At the rev-vdW-DF2 level, (CH3)2NNH2 adsorbed on Mo(110) precovered with 2.3 (EtCp) per nm² (1.75 nm² cell) (remark: this method missed its lab check on clean surfaces; the clean surface's cell may differ in width) shows a ΔΔE_ads vs. clean surface (positive = weaker binding) of 0.91 eV. According to G0W0@ωB97X-D3(BJ)//ωB97X-D3(BJ), gaseous WCl5(OSiMe3) (name: pentachloro(trimethylsiloxo)tungsten) (remark: not checked against measurements) has an IE of occupied level 19, numbered from the top with degenerate levels merged of 25.3 eV and an IE of occupied level 20, numbered from the top with degenerate levels merged of 30.8 eV. At the HSE06-D3(BJ)//r²SCAN+rVV10 level, the reaction OH* + N2H4 → NHNH2* + H2O (surface group's replacement) on hydroxylated α-Al2O3(0001), with 15.3 bridging OH per nm² (1.37 nm² cell) (remark: not checked against measurements; a higher saddle may lie on the way; the path ends above the lowest product, and the step's own rise may be far lower; the product isn't quite the equation's) shows a maximum rise in energy from any state to a later one on the full reaction and desorption profile of 3.56 eV. At the TASK level, a C vacancy near the interface of nitrided SiO2 on the polar faces of 4H-SiC (3.2 Å into the 4H-SiC from interface 2, the C face, (000-1), of 4H-SiC against nitrided SiO2, at a site bonded to 4 Si) (remark: one site in one model; includes a wider rearrangement of the stack; the carrier is trapped on other atoms nearby; involves a charge that breaks a bond of the interface's own; not converged with the cell's size; the same calculation in HSE06 missed its lab check) shows a U_eff (q = +1) of 0.44 eV. According to DFT-r2SCAN, the point defect $\mathrm{Mg_{Ta}}$ in TaC (Fm$\bar{3}$m) has a q$_{Bader}$(Mg) of 1.71 e, a magnetic moment on the Mg atom of 0 μB, a defect relaxation volume of -0.2 Å^3 and a minimum Mg-C distance of 2.26 angstrom. At the DFT-r2SCAN level, Al on Zn's site in ZnTe (F-43m) (charge +1) shows an isotropic on-site force constant of Al of 8.2 eV/Å². According to DFT-r2SCAN, an O atom (bonded to 4 In; 3.24 Å from the defect) at interstitial H (charge -1; as a hydroxyl; nearest metals In at 2.5 Å, Zn at 2.5 Å, In at 2.6 Å, In at 2.7 Å and In at 3.0 Å) in amorphous In-Zn-O with In:Zn = 2:1 (remark: such values missed their lab check; a learned potential made the glass; it may ionize in a larger cell; metals trap two of the electrons, and in HSE06 such forms are almost never as stable as charge +1) has a nuclear quadrupole coupling constant C_Q of ¹⁷O of -1.59 MHz and a quadrupolar asymmetry of 0.44. At the optB88-vdW on rev-vdW-DF2 geometries level, an ordered monolayer of the phosphonic acid C12H11O3P (R-PO(OH)2 → RPO3H* + ½ H2, R = biphenyl-4-yl) on bare RuAl(110) (3.99 molecules per nm², 2 per cell) (remark: not checked against measurements; r2SCAN+rVV10's magnetism here may be an artefact; noisy by about 0.05 eV) shows a work function Φ of the uncoated substrate of 4.91 eV. According to r²SCAN+rVV10, a single Al adatom at a B step (with a triangular microfacet), with Co in every second site of its edge, of Al(111) (remark: this method missed its lab check on barriers; the adatom is metastable, as it's lower once it enters or rearranges the surface; the slab's magnetism may be an artefact; the clean slab's structure differs between functionals; the added element's arrangement is assumed) has a hopping activation energy on the upper side of the step, on the terrace of 0.163 eV, a descent saddle-point energy for the hop mechanism, relative to the upper-edge adsorption site of 0.130 eV, a ΔE$_{ES}$ for the hopping mechanism, E$_{TS}$(descent) − E$_{TS}$(terrace) of -0.033 eV, a push-out barrier for step descent, from the upper edge of 0.130 eV and an Ehrlich-Schwoebel (ES) barrier, exchange mechanism, as descent saddle minus terrace saddle of -0.033 eV. At the DFT-r2SCAN level, an O atom (bonded to 2 In, 1 Ga and 1 Zn; to 3 In, 1 Ga and 1 Zn without the defect; 2.70 Å from the defect) at an O vacancy holding two H (charge 0; as two H on metals; the missing O was bonded to 1 In, 2 Ga and 1 Zn; nearest metals Ga at 1.7 Å, Zn at 1.8 Å, In at 2.2 Å, Ga at 3.1 Å and In at 3.7 Å) in a-InGaZnO (In:Ga:Zn = 2:1:1) (remark: such values missed their lab check; a learned potential made the glass) shows a nuclear quadrupole coupling constant C_Q of ¹⁷O of 3.08 MHz and a quadrupolar asymmetry of 0.43. According to RPBE//rev-vdW-DF2, Si2H6 adsorbed on Si-terminated PtSi(011) (axes b < a < c) precovered with 5.1 F per nm² (1.58 nm² cell) (remark: the same calculation in rev-vdW-DF2 missed its lab check on clean surfaces; it may split as it lands) has a ΔE$_{ads}$ (negative for stable adsorption) of 0.45 eV and a ΔΔE_ads vs. clean surface (positive = weaker binding) of 0.23 eV. According to ωB97M-V/SMD//B3LYP-D4, the intermediate in the aqueous oxidation of the Si-Si bond of SiH(SiH3)F-SiH3 (a cluster model of silicon) by H2O2 with HF (3 further explicit waters, etchant at 1 mol/L, its parts already together, multistep oxidation; at this point: adduct) has a Si–Si(leaving group) Wiberg bond index of 0.96, a net atomic charge of the silicon centre from intrinsic atomic orbitals of 0.73 e, an IAO partial charge of the leaving silicon atom of 0.35 e and a Si-O Wiberg bond order (new bond) of 0.32.